Computed values

Calculations on monoclinic Sc6TeO4 in C2/m with HISS yield a DOS near EF (about ±0.4 eV) of 0.277 states/eV per atom.

With r²SCAN, we obtain for trigonal W2Co8NiGa in P3m1 a DOS near EF (about ±0.4 eV) of 0.902 states/eV per atom, a spin polarisation in the vicinity of the Fermi level of -46.75 % and a largest atomic spin magnetic moment of 1.903 Bohr magnetons.

With r2SCAN+D3(BJ), we obtain for trigonal V2Pt3S4Se6 in P3m1 ((0001) in-plane biaxial strain of +0.75%) a DOS near EF (about ±0.4 eV) of 0.424 states/eV per atom, a spin polarisation in the vicinity of the Fermi level of 69.08 %, a largest atomic spin magnetic moment of 1.522 Bohr magnetons, a strain energy of 0.942 meV per atom and an average in-plane stress (tensile positive) of 0.923 GPa.

Calculations on trigonal Ba3CaRu2O9 in P-3m1 with OFR2 yield a DOS near EF (about ±0.4 eV) of 0.601 states/eV per atom.